Simulation summary

interstitial O near the interface of amorphous ZrO2 on amorphous Al2O3, 4.3 Å into the amorphous ZrO2 from interface 1, bonded to 1 O + 2 Zr at charge +2, bonded to 3 Zr at charge -2 by HISS (remark: one site in one model; a metastable level in HSE06; the same calculation in HSE06 missed its lab check) => 0/-1 trap level above the valence band edge of amorphous ZrO2 3.20 eV